1. gas-phase dissociative ionization e⁻ + Ti(NMe2)2(OH) → Ti(NMe2)(OH)⁺ + NMe2 + 2 e⁻: B2GP-PLYP-D3(BJ)//ωB97X-D3(BJ) (remark: not checked against measurements) thermochemical threshold at 0 K 9.71 eV
2. O monovacancy in a free-standing BiOCl monolayer: r2SCAN+rVV10 with spin–orbit coupling (remark: such values missed their lab check) (2+/0) CTL above the VBM 1.87 eV, (2+/0) CTL below the CBM 0.98 eV, defect level ε(+2/0) with respect to the vacuum level -5.87 eV, (0/2−) CTL above the VBM 2.87 eV, (0/2−) CTL below the CBM -0.02 eV, defect level ε(0/-2) with respect to the vacuum level -4.87 eV
3. orthorhombic TiSi2 in Cmcm, point defect N_i: RPBE (remark: not checked against measurements) relative formation energy of N (most stable site = 0) under extreme Ti-rich conditions, at which a native defect forms at no energy cost 0.78 eV, relative formation energy of N (most stable site = 0) under extreme Si-rich conditions, at which a native defect forms at no energy cost 1.02 eV, ΔEf relative to the most stable N site (midpoint chemical potentials) 0.23 eV
4. Ir in Fm-3m, Ti migration by the vacancy mechanism, on Ir's site, paired with a vacancy of Ir: r²SCAN Bader charge of Ti in the lowest-energy configuration 1.62 e, Ti magnetic moment in the lowest-energy configuration 0.0 μB, ΔV_rel (ground state) -4.7 Å³, shortest Ti-Ir distance in the lowest-energy state 2.70 angstrom
5. H-covered Si(110) with one adatom bound to each topmost Si, etch step F2(g) → F (on the site's neighbour H) + F (on the site's own Si), with the surface's Si-H parted, which frees HF (the first reaction of F2 near the Si-Si back bond of (*Si)(*SiH)2SiH), simulation cell of 1.25 nm²: r2SCAN+rVV10 (remark: this method missed its lab check on barriers; another bond may react more easily; no saddle was found) barrier height above the first point on the reaction path 0.00 eV
6. hydroxylated bixbyite In2O3(111) (3.4 bridging OH nm⁻²) after exchange of 3.4 OH nm⁻² for Cl, removal of one surface atom as InCl3(g), surface area of 1.78 nm² per cell: r2SCAN+rVV10 (remark: not checked against measurements; an upper bound) E_rem, lowest value among the sites found, any ligands sourced from the surface 6.50 eV
7. dissociative ionization of gas-phase CCl2I by electron impact to give CClI⁺ + Cl + 2e⁻: r2SCAN-D4//ωB97X-D3(BJ) (remark: not checked against measurements) thermochemical threshold at 0 K 11.52 eV
8. the reaction Ru(acac)3* → Ru(CH3C(O)CHC(CH2)O)(acac)2* + H* on Ru(0001) precovered with 5.0 O per nm², 1.59 nm² cell, acac: acetylacetonate: RPBE//rev-vdW-DF2 ΔΔE_TS (covered − clean, each vs. gas phase) 0.84 eV
9. reaction Al(iPr-amd)(CH3)* → Al(CH3)* + iPr-amd* on Cu(111), iPr-amd: N,N'-diisopropylacetamidinate: harmonic transition-state theory on optB88-vdW//rev-vdW-DF2 (remark: the same calculation in rev-vdW-DF2 missed its lab check on barriers; the saddle has no imaginary mode on a rigid slab) log10 of the forward rate constant in s⁻¹ at 200 °C -2.1, log10 of the forward rate constant in s⁻¹ at 300 °C 0.3, log10 of the forward rate constant in s⁻¹ at 400 °C 2.1, log10 of the site-normalized backward rate constant in s⁻¹ at unit coverages, 300 °C 9.9
10. alpha-quartz SiO2, point defect Be_Si, charge -2, C2 symmetry, atom: the defect's Be, with 4 O as neighbours: RPBE at r2SCAN's lattice largest wavenumber from the one-atom partial Hessian (rest of the lattice frozen) 691 cm⁻¹
11. β-Ga2O3 in C2/m, interstitial C, in its lowest form at each charge: DD-r2SCAN (remark: not checked against measurements) relaxation volume at charge +4, Fermi level at the top of the valence band 13.6 Å³, relaxation volume in charge state +4 with the Fermi level at the conduction band minimum 42.3 Å³, biaxial strain coefficient of the formation energy ((001) plane, tensile strain positive) in charge state +4, Fermi energy at the valence-band maximum -100 meV/%, rate of change of formation energy with axial tensile strain, stress applied along [100] only, charge +4, electron chemical potential at the valence band maximum 62 meV/%
12. reaction of [Si(OH)(BH3)(SiH3)2]⁻ with H2O2 in water to give [Si(OH)(BH3)(SiH3)(OSiH3)]⁻ and H2O, 1 molar in pure water, molecules treated as undissociated, explicit solvent omitted: DLPNO-CCSD(T)/CBS//B3LYP-D4 plus ωB97M-V/SMD solvation (remark: checked against only a few measurements) free-energy change ΔG from reactants to products at 25 °C -530.2 kJ/mol
13. indium-doped wurtzite AlN (16.7% of cation sites), (0001)-oriented film at +3% biaxial strain, single Al40In8N48 special quasirandom structure, monodomain: PBEsol (remark: not checked against measurements) piezoelectric stress constant e33 2.00 C/m2, piezoelectric stress constant e31 -0.46 C/m2, piezoelectric stress constant e15 -0.19 C/m2, e31,f piezoelectric coefficient of a substrate-clamped film -1.21 C/m2
14. Pca2_1 ZrO2 (100) slab in vacuum (2 cation layers), P ∥ c, 2 H2O(ads) per face, 26 Å² cell: r2SCAN+rVV10 (remark: not checked against measurements; sensitive to the arrangement of H) magnitude of the vacuum-level step across the film 0.00 eV
15. cubic Mo in Im-3m, Cu impurity on the (110) surface, surface: vicinal (5 4 -1) (no reconstruction), step-edge direction: [1-11], terrace width: 11.5 Å, coverage: 1 Cu per 8.1 Å of step: RPBE on rescaled PBEsol geometries (remark: not checked against measurements) step-edge binding energy Eb (most favourable terrace site to most favourable step site, positive for attraction to the step) 0.30 eV, shift in step-edge energy per unit length for terrace-to-step transfer of copper -37 meV/Å, dilute-limit Boltzmann estimate of log10(best step site occupancy/best terrace site occupancy) at 25 °C 5.2, dilute-limit Boltzmann estimate of log10(best step site occupancy/best terrace site occupancy) at 200 °C 3.2, dilute-limit Boltzmann estimate of log10(best step site occupancy/best terrace site occupancy) at 400 °C 2.3
16. gas-phase reaction Al(tBu)3 + H2O → Al(tBu)2(OH) + isobutane: r2SCAN-D4//PBE0-D3(BJ) (remark: not checked against measurements) reaction enthalpy change, ΔH_rxn (298 K) -178.8 kJ/mol
17. beta-Si3N4, point defect Ir_Si, M_tot = 0 μ_B at q = -3, M_tot = 1 μ_B at q = -4: DD-r2SCAN (remark: a lower electronic state was found; an unsure charge correction; such values missed their lab check) reorganization energy in charge state -3, from the optimized geometry of charge state -4 1.28 eV, Huang–Rhys factor in charge state -3, starting from the geometry of charge state -4 43, effective phonon energy at charge -3, -3/-4 configuration coordinate 26 meV, reorganization energy in charge state -4, from the optimized geometry of charge state -3 1.18 eV, Huang–Rhys factor in charge state -4, starting from the geometry of charge state -3 39, effective phonon energy at charge -4, -3/-4 configuration coordinate 26 meV
18. V_O defect in amorphous InGaZnO4 with a low density of 5.53 g/cm³, electron chemical potential at the CBM, ½O2 as the reservoir: HISS (remark: a learned potential made the glass; not checked against measurements; some of its traps are shallow in r2SCAN, and may ionise in a larger cell) standard deviation of the formation energy over sites, charge state 0 0.52 eV
19. alpha-Al2O3 in R-3c, N_O-Vac_O pair, charge state +1: r²SCAN mean QTAIM charge q(Al) of 2 atoms 1.6 Å from the centre of the defect 2.46 e, O Bader charge (one atom, 2.2 Å from the defect center) -1.68 e, Al Bader charge (one atom, 2.3 Å from the defect center) 2.50 e, mean QTAIM charge q(O) of 2 atoms 2.4 Å from the centre of the defect -1.69 e, Al Bader charge (one atom, 2.5 Å from the defect center) 2.48 e, mean QTAIM charge q(O) of 2 atoms 2.9 Å from the centre of the defect -1.68 e
20. otherwise H-covered Si(001)-2×1, with its top layer of Ge, reaction B2H6(g) → BH3* + BH3(g) (dissociative adsorption) at the two atoms of one dimer (bare Ge and bare Ge), 2.36 nm² cell: ωB97M-V//r2SCAN+rVV10 with a CCSD(T) cluster correction (remark: not checked against measurements) adsorption energy of the reactant before it reacts (negative values mean binding) -0.37 eV, overall reaction energy, from separated reactants to separated products 0.34 eV
21. the gas-phase reaction Zn(NEtMe)2 → ZnH(NEtMe) + MeN=CHMe: CCSD(T)//PBE0-D3(BJ) (remark: not checked against measurements) reaction enthalpy change, ΔH_rxn (298 K) 90.0 kJ/mol
22. single Pt atom on suspended 1H-MoS2 monolayer with a 21.8° 5-7 tilt grain boundary having S-S bonds: RPBE on r2SCAN+rVV10 geometries (remark: the same calculation in r2SCAN+rVV10 missed its lab check) adsorption energy at the most stable site, relative to the isolated atom (positive = bound) 4.49 eV, relative energy of the permeation transition state (reference: isolated atom) -2.97 eV, energy change from an adatom on the pristine sheet to the most stable site -2.35 eV, energy relative to an adatom on the pristine sheet at the transition state for passing through -0.83 eV
23. gaseous NbF2⁻, triplet, anion of: niobium difluoride: ωB97X-D3(BJ) central atom–ligand distance d(Nb–F) 1.923 angstrom, F–Nb–F angle 180 °
24. interstitial hydrogen near the SiO2-on-Si0.75Ge0.25(001) interface, Si0.75Ge0.25 strained to Si, site 6.8 Å into the Si0.75Ge0.25 layer from interface 2, +1 charge state bonded to 1 Ge + 1 Si, -1 charge state bonded to 1 Si: HSE06 (remark: one site in one model; its depth differs with its charge) spin-only total magnetic moment of the supercell, charge state -1 0.00 μB, nearest-neighbor distance of the H atom, to Si, charge state -1 1.695 angstrom, intrinsic atomic orbital (IAO) partial charge of H in charge state -1 -0.23 e
25. cubic NiAl in Pm-3m, free-standing (110) nanofilm (thickness 0.61 nm), 3 atomic layers thick, top surface covered by an ordered fluorine overlayer at 8.6 atoms nm⁻²: PBEsol on rescaled r2SCAN geometries (remark: not checked against measurements) fluorine adsorption energy ΔE_ads per adatom (referenced to ½ F2, negative if favorable, without zero-point correction) -3.76 eV
26. Ti-doped antipolar orthorhombic Pbca ZrO2 with 3.12% of the cation sites occupied by Ti, zero external stress, random alloy modelled by one Zr31TiO64 SQS: r2SCAN+rVV10 ECN(Ti) 6.4, average length of bonds to Ti 2.045 angstrom, ECN(Zr) 6.8, average length of bonds to Zr 2.148 angstrom, ECN(O) 3.4, average length of bonds to O 2.142 angstrom
27. the gas-phase reaction SiCl3N(CH3)2 → CH3NCH2 + SiHCl3: transition-state theory on PBE0-D3(BJ) with Lindemann falloff (remark: the same calculation in ωB97M-V missed its lab check on main-group rates) log10 of the pressure-dependent rate constant in s⁻¹ at 300 °C and 100 Pa of N2 -15.3
28. 4H-SiC (space group P6₃mc) in which Sn replaces 2.08% of the C atoms (1.0×10²¹ cm⁻³), neutral dopant in a periodic supercell, hexagonal site with 4 Si neighbors, undoped r2SCAN lattice parameters, 3m site symmetry, without SOC: HSE06 on r2SCAN geometries (remark: not checked against measurements; another form is close in energy, and other methods may prefer it) number of free charge carriers in the host bands per impurity atom 0.00, calculated occupied–unoccupied gap of the doped cell on the sampled k-grid 2.080 eV
29. aqueous Si-Si cleavage reaction between HF and the Si(OH)3-SiH3 cluster model of silicon, extra explicit waters: 3, etchant: 1 M, mechanism: associative: ωB97M-V/SMD//B3LYP-D4 (remark: this method missed its lab check; the change with temperature is unreliable) activation free energy at 80 °C (largest rise from the reactants or any earlier minimum) 81.4 kJ/mol, log10 of the pseudo-first-order Eyring rate constant per bond in s⁻¹ at 80 °C and 1 mol/L etchant 0.8
30. polar orthorhombic Hf0.5Zr0.5O2 (space group 29) with cation-site Ca at 3.12% and compensating O vacancies on 1.56% of the O sublattice, (111) layer strained biaxially by -1%, random alloy modelled by a single Zr16Hf15CaO63 SQS, no domain walls, long axis as 1 and polarization direction as 3, fluorite taken as the nonpolar reference: PBEsol (remark: not checked against measurements) piezoelectric stress constant e33 -1.46 C/m2, piezoelectric stress constant e31 -1.05 C/m2, piezoelectric stress constant e32 -1.56 C/m2, piezoelectric stress constant e15 -0.14 C/m2, piezoelectric stress constant e24 0.70 C/m2
31. Kr + Pt system (two neutral atoms in free space), state: lowest found, energy reference: free atoms: scalar-relativistic PBE0 (remark: not checked against measurements) potential energy of interaction with the atoms 0.35 Å apart 9562.1 eV, potential energy of interaction with the atoms 0.4 Å apart 6586.8 eV, potential energy of interaction with the atoms 0.45 Å apart 4643.1 eV, potential energy of interaction with the atoms 0.5 Å apart 3299.6 eV, potential energy of interaction with the atoms 0.6 Å apart 1748.1 eV, potential energy of interaction with the atoms 0.7 Å apart 1004.6 eV
32. an O vacancy with added H near the interface of amorphous HfO2 on amorphous InGaZn4O7, 1.8 Å into the amorphous InGaZn4O7 from interface 1: HISS (remark: one site in one model; shallow levels aren't counted; the passivant doesn't stay bonded at the defect; includes a wider rearrangement of the stack) equilibrium trap charge state with EF at Ev of a-InGaZn4O7 3 e, most stable charge state when EF lies at the CBM of a-InGaZn4O7 1 e